Calculated properties

compound; symmetry; theory; result
hexagonal CuPbSm; P63/mmc, No. 194; r2SCAN meta-GGA; "Sm 5d projected DOS at the Fermi level (states/eV per Sm atom) 0.54; Cu 3d projected DOS at the Fermi level (states/eV per Cu atom) 0.071; Pb 6s projected DOS at the Fermi level (states/eV per Pb atom) 0.006; Pb 6p projected DOS at the Fermi level (states/eV per Pb atom) 0.12"
monoclinic Br3C2Ce2I2Sm2; C2/m, No. 12; r2SCAN+rVV10; "Ce 5d projected DOS at the Fermi level (states/eV per Ce atom) 0.26; Ce 4f projected DOS at the Fermi level (states/eV per Ce atom) 0.16; Sm 5d projected DOS at the Fermi level (states/eV per Sm atom) 0.47; C 2p projected DOS at the Fermi level (states/eV per C atom) 0.012; I 5p projected DOS at the Fermi level (states/eV per I atom) 0.030; Br 4p projected DOS at the Fermi level (states/eV per Br atom) 0.031"
orthorhombic Cu3In4N5Sr8; Immm, No. 71; r2SCAN meta-GGA; "Sr 4d projected DOS at the Fermi level (states/eV per Sr atom) 0.092; Cu 3d projected DOS at the Fermi level (states/eV per Cu atom) 0.027; In 5s projected DOS at the Fermi level (states/eV per In atom) 0.019; In 5p projected DOS at the Fermi level (states/eV per In atom) 0.40; N 2p projected DOS at the Fermi level (states/eV per N atom) 0.055"
orthorhombic Au4Ba3In4; Immm, No. 71; r2SCAN meta-GGA; "Ba 5d projected DOS at the Fermi level (states/eV per Ba atom) 0.53; Au 5d projected DOS at the Fermi level (states/eV per Au atom) 0.050; In 5s projected DOS at the Fermi level (states/eV per In atom) 0.055; In 5p projected DOS at the Fermi level (states/eV per In atom) 0.39"
OsAl; Pm-3m; r2SCAN meta-GGA; "Os 5d projected DOS at the Fermi level (states/eV per Os atom) 1.03; Al 3p projected DOS at the Fermi level (states/eV per Al atom) 0.14"
orthorhombic CuF6NaRb; Ima2, No. 46; r2SCAN meta-GGA; "Cu 3d projected DOS at the Fermi level (states/eV per Cu atom) 0.48; F 2p projected DOS at the Fermi level (states/eV per F atom) 0.89"
orthorhombic Al3Gd2Ge4; Cmce, No. 64; r2SCAN meta-GGA; "Gd 5d projected DOS at the Fermi level (states/eV per Gd atom) 0.39; Gd 4f projected DOS at the Fermi level (states/eV per Gd atom) 0.057; Al 3p projected DOS at the Fermi level (states/eV per Al atom) 0.11; Ge 4s projected DOS at the Fermi level (states/eV per Ge atom) 0.037; Ge 4p projected DOS at the Fermi level (states/eV per Ge atom) 0.15"
monoclinic CuGe2La2; C2/m, No. 12; r2SCAN meta-GGA; "La 5d projected DOS at the Fermi level (states/eV per La atom) 0.34; La 4f projected DOS at the Fermi level (states/eV per La atom) 0.034; Cu 3d projected DOS at the Fermi level (states/eV per Cu atom) 0.055; Ge 4s projected DOS at the Fermi level (states/eV per Ge atom) 0.009; Ge 4p projected DOS at the Fermi level (states/eV per Ge atom) 0.12"